Computed values

HSE06-D3(BJ)//r²SCAN+rVV10 gives the reaction N-H* + MoCl5 → N-MoCl4* + HCl at a full inhibitor layer of dichlorodimethylsilane (bound by SiMe2Cl2 + H* → SiC2H6Cl* + HCl; 2.6 per nm²), less one molecule per cell, on amorphous Si3N4, surface groups: 4.3 NH2/nm² + 4.3 NH/nm² (surface cell area 1.16 nm²) (remark: not checked against measurements; its edge-sharing tetrahedra may be unusually reactive; one patch of a glass that a learned potential made; the slab has a lower form) an energy of the transition state with respect to the separated reactants of -0.27 eV, a ΔE‡ (from the adsorbed state) of 1.12 eV, an inhibitor-induced shift in transition-state energy (inhibited minus uninhibited surface, each at its best site) of 1.00 eV, an energy change of reaction from isolated reactants to adsorbed products of -1.41 eV and a ΔEr for non-interacting reactants going to non-interacting products of -1.06 eV. HSE06-D3(BJ)//r²SCAN+rVV10 gives the reaction [C2H3O2]* + MoOCl4 → Cl* + [C2H3O2]MoOCl3 at a full inhibitor layer of acetic acid (bound by AcOH + OH* → C2H3O2* + H2O; 3.4 per nm²) on amorphous SiO2 film surface with an areal OH density of 4.1/nm² (surface cell area 1.45 nm²) (remark: not checked against measurements; an unconfirmed saddle; one patch of a glass that a learned potential made; the slab has a lower form) an energy of the transition state with respect to the separated reactants of 0.88 eV and a ΔE‡ (from the adsorbed state) of 1.92 eV. optB88-vdW//r²SCAN+rVV10 gives the reaction [S]* + Mo(MeCp)(CO)2(NO) → [S]Mo(MeCp)(CO)(NO)* + CO (Mo(MeCp)(CO)2(NO) = dicarbonyl(methylcyclopentadienyl)(nitrosyl)molybdenum) at a full inhibitor layer of butanethiol (bound by BuSH → C4H9* + S* + ½ H2; 2.7 per nm²) on bare (110) face of tungsten (surface cell area 1.48 nm²) (remark: not checked against measurements) an energy of the transition state with respect to the separated reactants of 0.53 eV, a ΔE‡ (from the adsorbed state) of 1.48 eV, an energy change of reaction from isolated reactants to adsorbed products of -1.37 eV and a ΔEr for non-interacting reactants going to non-interacting products of 0.59 eV. r²SCAN+rVV10 gives the reaction O-H* + Hf(NMe2)4 → O-Hf(NMe2)3* + HNMe2 (Hf(NMe2)4 = tetrakis(dimethylamido)hafnium) at a full inhibitor layer of trimethoxy(propyl)silane (bound by Si(nPr)(OMe)3 + H* → SiC5H13O2* + CH4O; 1.6 per nm²), less one molecule per cell, on amorphous Ta2O5 film surface with an areal OH density of 4.7/nm² (surface cell area 1.27 nm²) (remark: not checked against measurements; a higher saddle may lie on the way; an unconfirmed saddle; one patch of a glass that a learned potential made; the slab has a lower form) an energy of the transition state with respect to the separated reactants of -1.37 eV. rev-vdW-DF2//r²SCAN+rVV10 gives the reaction Hf(NMe2)4 → Hf(NMe2)3* + NMe2* (Hf(NMe2)4 = tetrakis(dimethylamido)hafnium) at a full inhibitor layer of chlorotrimethylsilane (bound by SiMe3Cl → SiC3H8Cl* + ½ H2; 1.9 per nm²) on bare (0001) face of ruthenium (surface cell area 1.57 nm²) (remark: not checked against measurements; an unconfirmed saddle; other bonds change too; the inhibitors move aside, over an unknown barrier) an energy of the transition state with respect to the separated reactants of -1.17 eV and an inhibitor-induced shift in transition-state energy (inhibited minus uninhibited surface, each at its best site) of 1.39 eV. ωB97M-V//r²SCAN+rVV10 predicts that the reaction O-H* + HfCp2Me2 → O-Hf(C5H5)Me2* + CpH (HfCp2Me2 = bis(cyclopentadienyl)dimethylhafnium) at a full inhibitor layer of acetylacetone (enol) (bound by Hacac + OH* → C5H7O2* + H2O; 3.3 per nm²), less one molecule per cell, on amorphous HfO2 film surface with an areal OH density of 6.7/nm² (surface cell area 1.19 nm²) (remark: not checked against measurements; from a constrained structure, not a true saddle; one patch of a glass that a learned potential made) has an energy of the transition state with respect to the separated reactants of 3.61 eV, a ΔE‡ (from the adsorbed state) of 4.34 eV and an inhibitor-induced shift in transition-state energy (inhibited minus uninhibited surface, each at its best site) of 3.57 eV. r²SCAN+rVV10 gives the reaction Si-H + H2O → Si-OH + H2 of one molecule with one Si-H bond in Si40C44H60 model of a-SiC:H at 42 at% H (minimum over the sampled bonds of this type) (remark: barely checked against measurements; the glass is a bond-switching model; probably about 0.2 eV too low, to judge by coupled cluster on molecules) a relative TS energy ΔETS (w.r.t. the gas-phase reactant and guest-free glass) of 1.15 eV. rev-vdW-DF2//r²SCAN+rVV10 predicts that the reaction HfCp(NMe2)3 → C11H22HfN3* + H* (by C-H scission; HfCp(NMe2)3 = (cyclopentadienyl)tris(dimethylamido)hafnium) at a full inhibitor layer of 1-octanethiol (bound by OctSH → C8H17S* + ½ H2; 6.1 per nm²) on bare (111) face of copper (surface cell area 1.48 nm²) (remark: not checked against measurements; a structure isn't fully relaxed; a surface atom is drawn up, over an unknown barrier; from a constrained structure, not a true saddle; its electronic state is in doubt) has an energy of the transition state with respect to the separated reactants of 4.15 eV, a ΔE‡ (from the adsorbed state) of 4.61 eV and an inhibitor-induced shift in transition-state energy (inhibited minus uninhibited surface, each at its best site) of 4.49 eV. optB88-vdW//r²SCAN+rVV10 predicts that the reaction [C5H7O2]* + WCl5 → Cl* + [C5H7O2]WCl4 at a full inhibitor layer of acetylacetone (enol) (bound by Hacac + OH* → C5H7O2* + H2O; 3.6 per nm²) on amorphous Al2O3 film surface with an areal OH density of 7.2/nm² (surface cell area 1.11 nm²) (remark: not checked against measurements; from a constrained structure, not a true saddle; one patch of a glass that a learned potential made; the slab has a lower form; the true top may be higher) has an energy of the transition state with respect to the separated reactants of 2.28 eV and a ΔE‡ (from the adsorbed state) of 3.19 eV. optB88-vdW//r²SCAN+rVV10 predicts that the reaction [C5H7O2]* + Hf(NMe2)4 → NMe2* + [C5H7O2]Hf(NMe2)3* (Hf(NMe2)4 = tetrakis(dimethylamido)hafnium) at a full inhibitor layer of acetylacetone (enol) (bound by Hacac → C5H7O2* + ½ H2; 3.4 per nm²) on bare TiN(100) surface (surface cell area 1.78 nm²) (remark: not checked against measurements; from a constrained structure, not a true saddle) has an energy of the transition state with respect to the separated reactants of 2.88 eV. optB88-vdW//r²SCAN+rVV10 gives the reaction Ru(tmm)(CO)3 → Ru(tmm)(CO)2* + CO* (Ru(tmm)(CO)3 = tricarbonyl(trimethylenemethane)ruthenium) at a full inhibitor layer of butylphosphonic acid (bound by BuPO3H2 → PC4H10O3* + ½ H2; 5.9 per nm²), less one molecule per cell, on bare (110) face of molybdenum (surface cell area 1.54 nm²) (remark: not checked against measurements; a structure isn't fully relaxed; from a constrained structure, not a true saddle; the inhibitors move aside, over an unknown barrier; the reference layer relaxed to a lower form) an energy of the transition state with respect to the separated reactants of 6.63 eV, a ΔE‡ (from the adsorbed state) of 7.18 eV and an inhibitor-induced shift in transition-state energy (inhibited minus uninhibited surface, each at its best site) of 11.13 eV.